Computed values

the Y3IrNi2Al3(10-10) surface (No. 189) (slab thickness = 12.1 Å) was studied in r²SCAN, where its surface formation energy equals 1.6 J/m2.
ZrSnSe4 (Cmc21) was studied in HSE06+D3(BJ), where its computed minimum direct band gap equals 1.092 eV and its hole conductivity effective mass (directional harmonic mean) equals 0.428 m_e.
Iridium-site rhenium in rutile-type iridium oxide (sublattice concentration 1/8) was studied in r2SCAN+SOC (remark: doubtful), where its net spin magnetization integrated over the cell equals 0.646 μB.
La6In2Sb (P-62m) was studied in LDA, where its density of states within about 0.2 eV of the Fermi energy equals 1.224 states/eV per atom.
A neutral niobium antisite on the tungsten site in NbW2Mo8 (No. 12) (cell size N_atoms = 33) was studied in PBEsol, where its density of states within about 0.4 eV of the Fermi energy equals 0.550 states/eV per atom.
A neutral Se-on-Hg antisite (site 3 of 3) in CdHg6ZnSe8 (P-42m) (32-atom cell) was studied in r²SCAN, where its computed occupied-unoccupied gap equals 0.155 eV.
Ca substituting for Sc in KScTi2O6 (C2/c) (1 in 4) was studied in r2SCAN0 (remark: doubtful), where its computed widest gap in the density of states around EF equals 3.040 eV.
Cd3Zn2Se3Te2 (No. 8) was studied in revPBE0, where its computed band gap Eg equals 2.0 eV.
the LiBaInCl6(11-20) surface (No. 149) (slab thickness = 6.6 Å) was studied in r2SCAN+SOC (remark: doubtful: it includes the strain energy of another functional's geometry), where its surface formation energy equals 0.2 J/m2.
A neutral copper interstitial in silver orthotellurate (No. 148) (cell size N_atoms = 26) was studied in HSE06, where its computed widest gap in the density of states around EF equals 0.372 eV and its computed occupied-unoccupied gap equals 0.000 eV.
Pt4PdNi3Ge8 (No. 8) was studied in SOGGA, where its density of states within about 0.4 eV of the Fermi energy equals 0.305 states/eV per atom.
La2Co2O5 (No. 15) was studied in HSE06, where its computed band gap Eg equals 2.6 eV.